Task: estimate the HSE06 result for an interstitial Cu atom in α-alumina (R-3c) (most favourable atomic arrangement for each defect charge) (remark: the supercell may bias an open shell's anisotropy; not checked against measurements).
Answer: biaxial strain coefficient of the formation energy ((001) plane, tensile strain positive) in charge state +2, Fermi energy at the valence-band maximum 16 meV/%, lowest slope of formation energy vs. tensile strain among defect orientations, uniaxial stress along [100], charge +2, Fermi level at the valence band maximum -22 meV/% and maximum strain derivative of the defect formation energy over orientations, uniaxial tension along [100], charge state +2, Fermi level at the VBM 24 meV/%

Q: What does binary-encounter-Bethe (BEB) theory on Hartree-Fock orbitals with an ωB97M-V threshold give for gaseous Rh(CO)(NO) (name: carbonyl(nitrosyl)rhodium) (remark: not checked against measurements; its ionization threshold is unsure; Hartree-Fock's electronic state may differ from DFT's)?
A: The Maxwellian electron-impact ionization rate coefficient at T<sub>e</sub> = 2 eV is 3.9e-16 m³/s, the Maxwellian electron-impact ionization rate coefficient at T<sub>e</sub> = 3 eV is 2.6e-15 m³/s, the Maxwellian electron-impact ionization rate coefficient at T<sub>e</sub> = 5 eV is 1.5e-14 m³/s and the Maxwellian electron-impact ionization rate coefficient at T<sub>e</sub> = 10 eV is 7.2e-14 m³/s.

Q: What does r²SCAN on HSE06 geometries give for a titanium–oxygen divacancy (Vac<sub>Ti</sub>–Vac<sub>O</sub>) in rutile (titanium dioxide) (charge -1, spin 1/2, about C1 symmetry, nucleus: O with 2 Ti at 1.75 to 1.86 Å, 2.77 Å from the atom with the most spin) (remark: this charge is never the stable one; in a test radical the isotropic part was over 25% off the all-electron value)?
A: The ¹⁷O isotropic hyperfine coupling constant is -6.15 MHz and the ¹⁷O anisotropic HFCC A<sub>aniso</sub> (A∥ = A<sub>iso</sub> + 2A_aniso) is -4.52 MHz.

Q: What does LAK on r²SCAN geometries give for an O atom (bonded to 2 In and 1 Zn; 3.17 Å from the defect) at an O vacancy (charge +2; the missing O was bonded to 2 In and 2 Zn; nearest metals Zn at 2.2 Å, In at 2.3 Å, In at 2.4 Å, Zn at 2.5 Å and Zn at 3.4 Å) in InGaZnO<sub>4</sub> (amorphous) (remark: such values missed their lab check; a learned potential made the glass)?
A: The ¹⁷O quadrupole coupling constant (C_Q) is 3.88 MHz.

Task: estimate the r2SCAN result for an extra Mg atom in organosilicate glass (SiCOH) with one methyl group to each Si (E<sub>F</sub> = E<sub>CBM</sub> − E<sub>g</sub>/2) (remark: not checked against measurements; the glass is a bond-switching model).
Answer: most stable charge state 2 e

Task: estimate the transition-state theory with Eckart tunneling on PW6B95-D3(BJ)//ωB97X-D3(BJ) result for the gas-phase ligand exchange Si(CH3)3(N(CH3)2) + Al(CH3)3 → Si(CH3)4 + Al(N(CH3)2)(CH3)2 (remark: not checked against measurements).
Answer: base-10 logarithm of the limiting high-pressure rate constant k<sub>∞</sub> in cm³ molecule⁻¹ s⁻¹ at 100 °C -25.9, base-10 logarithm of the limiting high-pressure rate constant k<sub>∞</sub> in cm³ molecule⁻¹ s⁻¹ at 200 °C -24.0, base-10 logarithm of the limiting high-pressure rate constant k<sub>∞</sub> in cm³ molecule⁻¹ s⁻¹ at 300 °C -22.8 and base-10 logarithm of the limiting high-pressure rate constant k<sub>∞</sub> in cm³ molecule⁻¹ s⁻¹ at 400 °C -21.9

Task: estimate the r²SCAN on HSE06 geometries result for Al replacing Hf in HfZrO<sub>4</sub> (HZO) (Pc) (polar orthorhombic phase, Hf and Zr in alternate (001) planes, charge +1, spin 1, about C1 symmetry, nucleus: O with 1 Hf at 2.02 Å, 1 Zr at 2.12 Å and 1 O at 2.26 Å, 2.78 Å from the atom with the most spin) (remark: a lower, rearranged state exists).
Answer: ¹⁷O nuclear quadrupole coupling e²Qq/h -9.28 MHz and Voronoi spin population of the atom 0.563 electrons

Q: What does harmonic transition-state theory on RPBE//rev-vdW-DF2 give for the transfer of the acetylacetonate ligand from adsorbed Al(N(CH<sub>3</sub>)<sub>2</sub>)2(acac) to the Al/Ir-terminated IrAl(110) surface to leave adsorbed Al(N(CH<sub>3</sub>)<sub>2</sub>)2 (acac: acetylacetonate) (remark: the saddle has no imaginary mode on a rigid slab; the barrier may be too low, as DFT didn't follow the whole path)?
A: The 300 °C reverse rate constant per site at unit coverages, log10(k/s⁻¹) is 10.3 and the log10 of the probability of reaction per surface impingement from the gas at 300 °C is -13.4.

Task: estimate the LAK on r²SCAN geometries result for an H atom (neighbours Zn at 1.67 Å (which has 3 O), Zn at 1.71 Å (4 O); nearest O at 2.45 and 2.56 Å) at interstitial H (charge -1; as H on metal; nearest metals Zn at 1.7 Å, Zn at 1.7 Å, Zn at 2.5 Å, Zn at 2.7 Å and Zn at 2.8 Å) in In-Zn-O in the amorphous phase (In:Zn at. ratio 1:3) (remark: such values missed their lab check, which had only other elements; a learned potential made the glass; usually not the lowest form at this charge).
Answer: quadrupolar coupling C_Q(²H) 0.056 MHz and quadrupole asymmetry parameter η 0.45

Q: What does r2SCAN give for C15 Al<sub>2</sub>Sc (Fd-3m) (remark: not checked against measurements)?
A: The λ is 0.251, the transport electron-phonon coupling constant λ<sub>tr</sub> is 0.265 and the Allen-Dynes logarithmic average phonon frequency is 26.4 meV.

Q: What does HSE06 ΔSCF on r²SCAN geometries give for Si replacing Zr in monoclinic zirconia (charge 0, atom: Zr with 7 O at 2.02 to 2.28 Å, 3.9 Å from the defect) (remark: such values missed their lab check, which had only other elements)?
A: The ΔE<sub>B</sub>(Zr 3d) relative to the perfect crystal is 0.41 eV.

Q: What does r2SCAN give for a S–Ge defect pair (S<sub>O</sub>–Ge<sub>Si</sub>) in low quartz (silica) (defect charge of 0)?
A: The Bader atomic charge at a single Si site (distance to defect centre: 3.4 Å) is 3.25 e, the O Bader charge averaged over 2 atoms located 3.5 Å from the center of the defect is -1.63 e, the Bader atomic charge at a single O site (distance to defect centre: 3.6 Å) is -1.64 e, the Bader atomic charge at a single O site (distance to defect centre: 3.7 Å) is -1.63 e, the Bader atomic charge at a single Si site (distance to defect centre: 3.7 Å) is 3.25 e and the O Bader charge averaged over 2 atoms located 3.8 Å from the center of the defect is -1.63 e.

Task: estimate the r2SCAN result for an added Ru atom in a-MoN (relaxation started from the biggest holes in the network, averaged over sites) (remark: not checked against measurements; a learned potential made the glass).
Answer: formation energy in the Ru-rich limit (bulk Ru reference) 0.94 eV

Q: What does HSE06 give for a silicon–carbon divacancy (Vac<sub>Si</sub>–Vac<sub>C</sub>) in 4H-silicon carbide (4H polytype, charge +1, spin 3/2, on the hexagonal site of C and the hexagonal site of Si, about C3v symmetry, nucleus: Si with 4 C at 1.88 to 1.89 Å, 3.58 Å from the atom with the most spin, mean of 3 alike) (remark: a state with opposed spins is lower; not HSE06's ground state; the isotropic part lacks core polarization)?
A: The ²⁹Si isotropic hyperfine coupling constant is 0.72 MHz and the b(²⁹Si) (A∥ = a + 2b) is -0.11 MHz.

Q: What does PBEsol on rescaled r²SCAN geometries give for a free-standing 1.06 nm diameter [100] nanowire of MoSi2 (I4/mmm) (21 atoms per repeat, as Mo7Si14) (remark: functionals differ widely on its moments; its moments gain little, and may vanish with more k-points)?
A: The largest atomic moment, m<sub>max</sub> is 0.00 μB.

Task: estimate the r2SCAN result for a Ga atom (bonded to 4 O; 3.58 Å from the defect) at an O vacancy holding one H (charge +1; as H on metal; the missing O was bonded to 1 In, 1 Ga and 2 Zn; nearest metals Ga at 1.7 Å, Zn at 2.1 Å, Zn at 2.3 Å, In at 2.8 Å and Ga at 3.5 Å) in amorphous 1:3:2 indium-gallium-zinc oxide (remark: not checked against measurements; a learned potential made the glass; without the cell's charged background, about 0.2 eV higher per unit of positive charge; with the core hole its sign may differ).
Answer: Ga 1s binding energy shift in the initial-state approximation, relative to the Ga mean in the pristine film 0.36 eV and initial-state gallium 1s core-electron binding energy minus that of the same atom without the defect 0.01 eV

Q: What does r2SCAN give for polar o-Hf<sub>0.5</sub>Zr<sub>0.5</sub>O<sub>2</sub> with 3.12% of the cations replaced by Mn and 1.56% of the O sites left vacant as compensation (stress-free, Zr<sub>16</sub>Hf<sub>15</sub>MnO<sub>63</sub> SQS supercell, one configuration) (remark: not checked against measurements)?
A: The average high-frequency dielectric constant ε<sub>∞</sub> is 4.86.

Task: estimate the r²SCAN+rVV10 result for near-interface regular Al–O bond, a-Al<sub>2</sub>O<sub>3</sub> on a-InGaZnO<sub>4</sub> (0.3 Å into the amorphous InGaZnO4 from interface 1, total charge 0, reaction: among the atoms of Al-O + H2, a step that breaks In-O, Zn-O, Zn-O and H-H and forms Zn-O, Zn-H, Zn-O and O-H) (remark: one path at one site in one model; a more direct path may be much lower; not checked against measurements).
Answer: barrier for the forward reaction 1.79 eV and reverse barrier 0.93 eV

Task: estimate the r2SCAN result for an O atom (bonded to 1 Ga and 3 Zn; 2.47 Å from the defect) at an O vacancy holding one H (charge -1; as H on metal; the missing O was bonded to 1 Ga and 3 Zn; nearest metals Zn at 1.4 Å, Zn at 1.4 Å, Zn at 1.6 Å, Zn at 3.4 Å and Zn at 3.4 Å) in amorphous In-Ga-Zn oxide (In:Ga:Zn = 1:3:6) (remark: such values missed their lab check; a learned potential made the glass; metals trap two of the electrons, and in HSE06 such forms are almost never as stable as charge +1; the sign means little, as η is near 1).
Answer: ¹⁷O quadrupole coupling constant (C_Q) 3.92 MHz and quadrupole asymmetry parameter η 0.94

Q: What does RPBE//rev-vdW-DF2 give for breakdown of CCHC(C)CHC already adsorbed on ruthenium (10-11) into CCHCCHC* and adsorbed C (remark: not checked against measurements)?
A: The ΔE<sub>rxn</sub> (species adsorbed separately) is -0.10 eV.

Q: What does r²SCAN+rVV10 give for a gain peak (mostly the umbrella of CH3 bonded to Si) in the infrared difference spectrum (after less before, reacting groups only, field normal to the surface, 20 cm-1 line width) of the step O-H* + SiMe3Cl → O-SiMe3* + HCl on OH-covered monoclinic HfO<sub>2</sub>(-111) (2.3 terminal OH nm⁻², 2.3 bridging OH nm⁻²) (1.3 nm² per periodic cell) (remark: not checked against measurements; the product may have lower forms)?
A: The gain in integrated IR intensity per cell, taken as that of one line of matching height is 21 km/mol.

Q: What does RPBE give for a Mo adatom on Al(111) (remark: the same calculation in r2SCAN+rVV10 missed its lab check on barriers; a lower route may have been missed; a lower site may have been missed; functionals disagree on its spin)?
A: The minimum activation energy for surface diffusion by hopping is 0.224 eV and the adatom–surface atom exchange barrier, E<sub>ex</sub> is 0.136 eV.

Q: What does r²SCAN+rVV10 give for V_O near the a-ZrO<sub>2</sub>/a-SiO<sub>2</sub> interface (1.2 Å into the amorphous ZrO2 from interface 1, total charge 0, reaction: the O vacancy + H2 → 2 H on its cations) (remark: one path at one site in one model; the bonds that change differ from those named; the H2 is bound to the site; may include a change elsewhere in the stack; not checked against measurements)?
A: The E<sub>IS</sub> relative to neutral site + H<sub>2</sub>(g) is 0.25 eV, the saddle-point energy relative to the neutral site and H<sub>2</sub> at infinite separation is 0.32 eV and the final-state energy on the reaction path, measured from the unreacted neutral site and isolated H<sub>2</sub> is -1.32 eV.

Task: estimate the r2SCAN result for Sn on Ga's site in zinc-blende GaAs (F-43m) (charge +1).
Answer: As Bader charge averaged over 4 atoms located 2.6 Å from the center of the defect -0.66 e and Ga Bader charge averaged over 11 atoms located 4.1 Å from the center of the defect 0.67 e